{"formula": "Cu2Al3", "sg": "P-3m1, trigonal", "case": "jump of one matrix copper atom into an adjacent vacant copper site, d = 4.14 Å, Δ(x, y, z) = (0.33, 0.67, -0.68) in fractional coordinates", "xc": "r²SCAN", "remark": "not checked against measurements; the jump passes through an intermediate minimum", "saddle-point energy relative to the initial state [eV]": 1.81}
{"formula": "amorphous In-Ga-Zn oxide (In:Ga:Zn = 5:1:6)", "case": "In atom (bonded to 6 O at 2.08 to 2.33 Å) (the higher in coupling of 2 such), defect-free, quenched sample 3", "xc": "HSE06 on r2SCAN geometries", "remark": "such values missed their lab check, which had only other elements; a learned potential made the glass", "¹¹⁵In C_Q [MHz]": 188}